DFT results

hybrid DFT (HSE06) gives V_O near the Al2O3/Al0.25Ga0.75N(0001) interface (a-Al2O3/Al0.25Ga0.75N(0001) (Ga face) interface 1, site in the a-Al2O3 1.1 Å from the interface, 2 Al + 1 Ga neighbours) (remark: one site in one model; a lower structure may be missing; this method missed its lab check) a +2/0 trap level above the Al0.25Ga0.75N valence band edge of 2.61 eV, an EC − Et (+2/0, Al0.25Ga0.75N) of 1.11 eV, a +2/0 CTL referenced to the VBM of amorphous Al2O3 of 2.92 eV and a (+2/0) charge transition level below the CBM of amorphous Al2O3 of 2.52 eV.

r2SCAN+rVV10 gives a free-standing (111) film of 5 cation layers cut from polar orthorhombic (Pca21) ZrO2 (polar axis c, with 4 H2O taken up on each face per 46 Å² cell) (remark: not checked against measurements; some molecules are loosely bound and turn easily; sensitive to the arrangement of H; the k-mesh can miss a band edge) an Eea relative to the bulk conduction-band edge (positively polarised face) of 0.80 eV and a χ (bulk CBM, P⁻ surface) of 3.88 eV.

LAK on r2SCAN geometries predicts that a Ga atom (neighbours O at 1.86, 1.89, 1.91, 1.91 and 2.29 Å; nearest metal Ga at 2.83 Å; 4.52 Å from the defect) at an O vacancy (charge +1; the missing O was bonded to 2 Ga and 1 Zn; nearest metals Zn at 1.9 Å, Ga at 1.9 Å, Ga at 2.5 Å, Ga at 3.1 Å and Ga at 3.2 Å) in amorphous gallium zinc oxide with an atomic Ga:Zn ratio of 2:1 (remark: not checked against measurements; a learned potential made the glass; the isotropic part lacks core polarization; this form is never the stable one in HSE06) has a Fermi contact term of the ⁶⁹Ga nucleus of 45.8 MHz, a ⁶⁹Ga hyperfine tensor eigenvalue closest to zero of 43.8 MHz, a ⁶⁹Ga hyperfine tensor eigenvalue of second-largest magnitude of 44.2 MHz and a ⁶⁹Ga hyperfine principal value (largest in magnitude) of 49.5 MHz.

r2SCAN ΔSCF on r2SCAN+rVV10 geometries gives an N atom (bonded to H, N and C) of intact adsorbed benzotriazole on surface of dried amorphous SiO2, with exposed Si atoms under strain and 1.4 free OH per square nanometre (adsorbate coverage of 0.69 per nm²) (remark: not checked against measurements; one small patch, and a learned potential made the glass; the surface is metastable, as it has a lower form; less sure, as electrons probably drifted into a level that the hole pulls down) a core-level N 1s binding-energy shift (relative to N bonded to H, C and N in gaseous benzotriazole) of 1.80 eV and a final-state (screening) part of the N 1s shift (relative to N bonded to H, C and N in gaseous benzotriazole) of -0.73 eV.

r2SCAN+rVV10 gives the reaction SiH2(NEt2)2 → C8H21N2Si* + H* (by C-H scission; SiH2(NEt2)2 = bis(diethylamino)silane) on bare Cu(111) (1.48 nm² cell) (remark: not checked against measurements) a reaction energy to the adsorbed products, relative to the separated reactants of -0.99 eV.

LAK on r2SCAN geometries gives an O atom (bonded to 3 In; to 4 In without the defect; 2.96 Å from the defect) at interstitial H (charge -1; as a hydroxyl; nearest metals In at 2.6 Å, In at 2.6 Å, Ga at 2.6 Å, In at 3.0 Å and In at 3.1 Å) in non-crystalline In–Ga–Zn oxide with [In]:[Ga]:[Zn] = 2:1:1 (remark: such values missed their lab check; a learned potential made the glass; it may ionize in a larger cell; metals trap two of the electrons, and in HSE06 such forms are almost never as stable as charge +1; includes a lasting rearrangement of the glass) a ¹⁷O NMR quadrupolar coupling parameter C_Q of 4.23 MHz.

CCSD(T)//ωB97X-D3(BJ) gives Br atom loss from gaseous SnFBr2 to form SnFBr (remark: not checked against measurements) a BDE at 0 K of 1.21 eV.

r2SCAN+rVV10 gives the band of the symmetric Sn-H stretch of SnH3 bonded to Si (one mode per cell) at the reacting site after the step SnH4(g) → SnH3* + H* (at an adatom and the nearest rest atom (bare Si and bare Si)) on clean Si(111)-2×2 with adatoms (cell area 1.5 nm²) (remark: the product may have lower forms) an average length of the stretching bonds of 1.713 Å and a bond-parallel Cartesian force constant k∥ between the two bonded atoms of 12.5 eV/Å².